Simulation summary

Task: estimate the DFT-r2SCAN result for AgTi6S12 (space group C2/m).
Answer: ⟨q_Bader⟩(Ag) 0.58 e, ⟨q_Bader⟩(Ti) 1.84 e and ⟨q_Bader⟩(S) -0.97 e

Q: What does DFT-HSE06 give for orthorhombic InCm2SbO7 (space group Imma, No. 74)?
A: The calculated minimum vertical gap between the valence and conduction bands is 3.45 eV and the calculated electronic band gap E_g with SOC included is 2.99 eV.